Calculated properties

## Br-covered Nb(110) at a coverage of 9.8 Br atoms/nm², starting from the clean surface, periodic surface cell, 0.92 nm² in area
r2SCAN+rVV10 results
remark: this method missed its lab check on level shifts
work function: 4.04 eV
change in work function from the unmodified surface: -0.66 eV

## thermal AB-cycle ALD of Mo5Si3 (A = MoBr4, B = SiH4) on Si-terminated Mo5Si3(110), doses: 10 Pa for 2 s then 100 Pa for 10 s, with 5 s purges
a mean-field microkinetic model on optB88-vdW//rev-vdW-DF2 (worse than guessing on published processes) results
remark: this model missed its lab check; growth from the precursor alone may be false; some by-products' volatility is assumed; no growth of Mo5Si3; that may be false, as this functional puts deposition too far uphill; the outcome rests on a by-product's vapour pressure, which is very unsure
net Mo growth per cycle (400 °C): 0.11 atoms/nm²
net Si growth per cycle (400 °C): 0.22 atoms/nm²

## melt-quenched amorphous InGaZnO4 (quench rate 270 K/ps), O atom (bonded to 3 In and 1 Zn; to 4 In and 1 Zn without the defect; 3.64 Å from the defect) at interstitial H (charge -1; as a hydroxyl; nearest metals Zn at 2.3 Å, Zn at 2.4 Å, In at 3.0 Å, Ga at 3.0 Å and In at 3.0 Å)
r2SCAN results
remark: such values missed their lab check; a learned potential made the glass; metals trap two of the electrons, and in HSE06 such forms are almost never as stable as charge +1
quadrupole coupling C_Q of ¹⁷O: 4.19 MHz
field-gradient asymmetry η: 0.57

## Pb diffusion along the Σ11 (113)[1-10] symmetric tilt grain boundary in fcc Rh
PBEsol results
remark: the same calculation in r2SCAN missed its lab check
migration barrier of the pair of substitutional Pb and a vacancy on Rh sites (along [1-10]): 1.87 eV
migration barrier of the pair of substitutional Pb and a vacancy on Rh sites (along [33-2]): 2.61 eV

## Al-O bond cleavage of the Al silicate cluster model Al(OH)2(H2O)-OSi(OH)3 by acid hydrolysis with H3O⁺ in water, with 3 extra water molecules treated explicitly, 1 mol L⁻¹ etchant, via hydrolysis
LC-ωPBE-D3(BJ)/SMD//B3LYP-D4 results
remark: this method missed its lab check; the metal has fewer neighbors than in many solids, so may react far more easily than its film; the metal may hold too few waters; ωB97M-V's barriers on metals are below measured ones; forms with a further bridge, which can be much lower, were left out
Gibbs energy barrier at 25 °C (largest rise from the reactants or any minimum reached first): 43.6 kJ/mol
log10 of the Eyring rate per bond in s⁻¹ (25 °C, 1 mol/L of etchant): 5.1

## V_O–H pair near the amorphous HfO2/1L MoS2 heterointerface, 1.1 Å into the a-HfO2 from interface 1
HSE06+D3(BJ) results
remark: one site in one model; a metastable level; the passivant doesn't stay bonded at the defect; includes a wider rearrangement of the stack; a broken-symmetry spin state; its depth differs with its charge; this method missed its lab check
transition level above valence band of monolayer MoS2 (0/-1): 1.71 eV

## BN (boron nitride) (space group F-43m, No. 216), (111) cleavage, complementary B- and N-terminated surfaces, initial interplanar distance 1.56 Å at the cleavage plane
r2SCAN results
density of broken bonds: 17.7 per nm²
longitudinal elastic stiffness along the plane's normal: 1007 GPa

## HfZrO4 (space group Pc), N on O's site, on the O site with 2 Hf + 1 Zr neighbours at a mean 2.11 Å, net spin 1 μB at charge 0 and 0 μB at charge -1, in a metastable form at charge -1
HSE06 results
remark: one charge is never the lowest (negative U); the host also self-traps holes; such values missed their lab check
emission width at 0 K (hole capture at charge -1): 0.54 eV

## non-crystalline Ga2O3, O atom (bonded to 3 Ga; 3.26 Å from the defect) at interstitial H (charge +1; as a hydroxyl; nearest metals Ga at 2.4 Å, Ga at 2.5 Å, Ga at 2.7 Å, Ga at 3.0 Å and Ga at 3.5 Å)
LAK on r2SCAN geometries results
remark: such values missed their lab check; a learned potential made the glass; includes a lasting rearrangement of the glass
quadrupole coupling C_Q of ¹⁷O: 4.36 MHz

## SiHF(ads) on HfSi(210) (Si-term., b < c < a)
r2SCAN+rVV10//rev-vdW-DF2 results
remark: the same calculation in rev-vdW-DF2 missed its lab check
formation energy (against HF(g), SiH4(g) and H2(g)): -1.81 eV

## α-cristobalite SiO2(101) with 4.9 single silanols per nm², reaction O-Y(C5H5)2* + O3 → O-Y(C5H5)(C5H5O3)* (oxidant's insertion; following O-H* + YCp3 → O-Y(C5H5)2* + CpH; the grafted Y is bonded to one O and one OH of the surface), 1.63 nm² cell
rev-vdW-DF2//r2SCAN+rVV10 results
remark: not checked against measurements; one determinant describes ozone poorly
activation barrier (from the adsorbed state): 0.17 eV
transition-state energy (relative to the separated reactants): -0.43 eV
reverse barrier: 0.53 eV

## amorphous indium-zinc oxide (5:1 In:Zn), O atom (of a hydroxyl; neighbours In at 2.28 Å (which has 6 O), In at 2.29 Å (6 O), In at 2.45 Å (6 O); H at 0.996 Å; 1.0 Å from the defect) at interstitial H (charge -1; as a hydroxyl; nearest metals In at 2.6 Å, In at 2.8 Å, In at 2.8 Å, In at 2.8 Å and In at 2.8 Å)
r2SCAN ΔSCF results
remark: a learned potential made the glass; it may ionize in a larger cell; metals trap two of the electrons, and in HSE06 such forms are almost never as stable as charge +1; includes a lasting rearrangement of the glass; without the cell's charged background, about 0.2 eV higher per unit of positive charge
core-level O 1s binding-energy shift (relative to its element's mean in the defect-free film): 1.15 eV

## wurtzite gallium mononitride, Ca–P defect pair (Ca_{Ga}–P_{N}), M_tot = 0 μ_B at q = +3, M_tot = 1 μ_B at q = +2, metastable state at q = +2
HISS results
remark: it has rearranged away from the named sites; one charge is never the lowest (negative U); the same atoms are lower as another defect; a lower electronic state was found; the carrier changes its orbital on the way; one vibration describes it poorly; such barriers missed their lab check, and real ones can be far lower
Marcus capture barrier (electron capture at charge +3): 0.06 eV
classical capture barrier from the configuration-coordinate curves (hole capture at charge +2): 0.72 eV
Marcus capture barrier (hole capture at charge +2): 0.12 eV

## hydroxylated α-Al2O3(0001) (15.3 bridging OH nm⁻²), reaction O-H* + Sn(tBu)(NMe2)3 → O-Sn(tBu)(NMe2)2* + HNMe2 (first ligand exchange), simulation box cross-sectional area: 1.37 nm2
r2SCAN+rVV10 results
remark: other bonds change too
highest occupied level of the slab (after the step, with any gaseous product gone, relative to vacuum): -4.84 eV
lowest unoccupied level of the slab (after the step, with any gaseous product gone, relative to vacuum): -0.87 eV
change in the cell's outward dipole (after the step, with any gaseous product gone, from the surface before the step): 0.27 e Å

## Mo(110), with half a layer of O in threefold hollows (2×1), surface O atom (bonded to 3 Mo, and to Mo of the adsorbate; 0.1 Å above the adsorbate-free surface's top heavy atom) beside the adsorbed product of the step MoO2Cl2 → MoO2Cl* + Cl*, coverage 0.89 per nm²
RPBE ΔSCF on r2SCAN+rVV10 geometries results
remark: its lab check passed, but had no case like this; the product may have lower forms
core-level O 1s binding energy (from the Fermi level, calibrated to one measured line): 530.93 eV

## Ga3AlP4 (space group P-43m), La on Al's site, an ordered alloy, with the pure elements as reservoirs
rev-vdW-DF2 with HSE06 band edges results
remark: not converged with the cell's size; not checked against measurements
formation energy with Fermi level in mid gap: 1.34 eV
most stable charge with Fermi level in mid gap: 0.00 e

## monolayer SnSSe on monolayer ZrS2, Se-Sn-S from the bottom, in the stacking halfway between AbC AcB and AbC BaC, sites labeled bottom to top, uppercase for anions and lowercase for cations, strained to the same lattice parameter
HSE06-D3(BJ) on r2SCAN+rVV10 geometries results
remark: not checked against measurements; sensitive to the layer spacing, which this method didn't relax
energy relative to AbC AcB stacking: 30.16 meV per unit cell

## hydroxylated m-HfO2(-111) (2.3 terminal OH nm⁻², 2.3 bridging OH nm⁻²), reaction O-H* + O-Si(SiCl3)Cl2* → (O)2Si(SiCl3)Cl* + HCl (later ligand exchange; following O-H* + Si2Cl6 → O-Si(SiCl3)Cl2* + HCl; the grafted Si is bonded to one OH of the surface; SiCl3 = trichlorosilyl), simulation box cross-sectional area: 1.31 nm2
HSE06-D3(BJ)//r2SCAN+rVV10 results
remark: not checked against measurements; a surface group had already gained or lost an atom, unlike in the equation; the starting fragment isn't quite the equation's
reaction energy (to the separated products): 0.79 eV

## a bilayer of GaSe-type GaInS2 (S-In-Ga-S from the bottom) on SnSe2 in AbC AccA stacking, sites lettered from the bottom, anions in capitals, strained to a common lattice
r2SCAN+rVV10 results
remark: not checked against measurements
computed band gap: 1.04 eV

## wurtzite ZnS with Ca on 8.33% of the cation sites, stress-free, one quasi-random Zn44Ca4S48 cell, uniform polarization reversal through the layered hexagonal structure
r2SCAN results
remark: not checked against measurements
switching barrier: 288.4 meV per formula unit
energy of the reversed state relative to the start, with the dopants left in place: -0.2 meV per formula unit
spontaneous polarization (half the charge switched along c): 60.2 μC/cm²

## RhAl (space group Pm-3m), randomly placed W atoms on Rh sites, 6.1 per 100 lattice sites, or 12% of the Rh sites, atoms at rest, averaged over directions
LDA + Kubo-Greenwood on PBEsol geometries results
residual resistivity: 132 μΩ cm
residual resistivity per defect concentration: 22 μΩ cm per % of sites

## hawleyite (cadmium(II) sulfide), Pd interstitial defect
DD-RSH-CAM results
remark: a lower state may be missing; a further charge may be stable; a charge may not be stable; this method missed its lab check
highest stable charge: 2 e

## W_Ga-F complex near the a-HfO2/a-InGaZnO4 interface, 1.4 Å into the a-InGaZnO4 from interface 1
r2SCAN results
remark: one site in one model; includes a wider rearrangement of the stack; not checked against measurements
binding energy (positive if bound) relative to a free F atom (Fermi level at the VBM of amorphous InGaZnO4): 1.83 eV
binding energy (positive if bound) relative to a free F atom (Fermi level at mid-gap of amorphous InGaZnO4): 2.59 eV
binding energy (positive if bound) relative to a free F atom (Fermi level at the CBM of amorphous InGaZnO4): 3.34 eV

## SiC (space group F-43m), Al on Si's site at the perfect screw dislocation, Burgers vector 1/2⟨110⟩, line along ⟨110⟩, core structure: glide set, reconstructed with a double period, one defect per 12.3 Å of line
HSE06 on r2SCAN geometries results
remark: the same calculation in r2SCAN missed its lab check in Si
binding energy to the dislocation (positive if they attract, Fermi level 0.49 eV above the valence band): 1.48 eV
binding energy to the dislocation (positive if they attract, Fermi level 2.23 eV above the valence band): 0.56 eV

## one Br atom on suspended graphene containing a double vacancy with its 4 rim C atoms replaced by N, at the saddle point for passage through the sheet
r2SCAN+rVV10 results
remark: the spin state depends on the k-mesh
net spin moment: 1 μB

## hexagonal La2O3 with a bare (0001) surface, surface O atom (bonded to 4 La; 0.8 Å below the adsorbate-free surface's top heavy atom) beside intact adsorbed HfCl4, coverage = 0.83/nm2
r2SCAN on r2SCAN+rVV10 geometries results
Bader charge of O (ground state): -1.36 e

## (2×1)-reconstructed Ge(100) surface with each dimer atom capped by a single F, etch step (*Ge)2(*GeF)GeF + H2O(g) + H2O(g) → (*Ge)2(*GeF)Ge(OH) + HF(g) + H2O(g) (H2O replacing F, with a second H2O as the proton's relay), simulation box with 1.28 nm² in-plane area
transition-state theory on HSE06-D3(BJ)//r2SCAN+rVV10 with a CCSD(T) cluster correction results
remark: r2SCAN+rVV10 missed its lab check on barriers; the products lie above the transition state
log10 of the rate constant of crossing the barrier in s⁻¹ (from the adsorbed state, 25 °C): 4.5
log10 of the rate constant of crossing the barrier in s⁻¹ (from the adsorbed state, 250 °C): 7.6
log10 of the rate constant of crossing the barrier in s⁻¹ (from the adsorbed state, 600 °C): 9.2

## N2O* → NO* + N* on Ir(111) with 2.5 Me-amd per nm², 1.61 nm² cell, Me-amd: N,N'-dimethylacetamidinate
rev-vdW-DF2 results
remark: this method missed its lab check on clean surfaces' barriers; the barrier may be too high, as the path starts above the reactants' lowest state; the clean surface's cell may differ in width
energy of the transition state less that on the clean surface, both relative to the gas: -0.13 eV

## amorphous multicomponent oxide with In, Ga and Zn cations in a mole ratio of 2:3:1, O atom (bonded to 2 In and 1 Ga; 2.55 Å from the defect) at an O vacancy (charge 0; the missing O was bonded to 3 In and 1 Ga; nearest metals In at 1.7 Å, In at 2.3 Å, Ga at 2.5 Å, Ga at 2.8 Å and In at 2.8 Å)
r2SCAN results
remark: not checked against measurements; a learned potential made the glass; with the core hole its sign may differ
initial-state O 1s binding-energy shift (relative to its element's mean in the defect-free film): 0.26 eV
initial-state O 1s binding-energy shift (relative to the same atom without the defect): 0.40 eV

## amorphous In-Ga-Zn oxide (In:Ga:Zn = 10:1:1), In atom (bonded to 6 O; 3.88 Å from the defect) at interstitial H (charge -1; as H on metal; nearest metals In at 1.7 Å, In at 2.0 Å, In at 3.1 Å, In at 3.5 Å and Ga at 3.7 Å)
LAK on r2SCAN geometries results
remark: such values missed their lab check, which had only other elements; a learned potential made the glass; usually not the lowest form at this charge
quadrupole coupling C_Q of ¹¹⁵In: 175 MHz

## Si–N bond scission in aqueous Si(NH2)3-NHSi(CH3)3, a molecular model of SiCN, by H2O with the aid of H3PO4, plus 3 explicit H2O, etchant conc. 1 M, proceeding associatively
ωB97M-V/C-PCM//B3LYP-D4 results
remark: this method missed its lab check
Gibbs energy of the reactant complex relative to the separated reactants (25 °C): -3.2 kJ/mol
Gibbs energy of the second transition state relative to the separated reactants (2 H transfers, 25 °C): 15.6 kJ/mol
Gibbs energy of the second intermediate relative to the separated reactants (adduct, 25 °C): -36.3 kJ/mol

## wurtzite zinc monoxide (space group P63mc, No. 186), Pd dopant on a Zn site, charge -1, spin 1/2, about Cs symmetry, nucleus: O with 3 Zn at 1.90 to 1.91 Å, 2.61 Å from the atom with the most spin
PBEsol on HSE06 geometries results
isotropic ¹⁷O hyperfine coupling a: -3.96 MHz
axial ¹⁷O hyperfine coupling b (A∥ = a + 2b): -2.21 MHz
quadrupole coupling eQVzz/h of ¹⁷O: 2.75 MHz
net spin on the atom (in its Voronoi cell): 0.011 electrons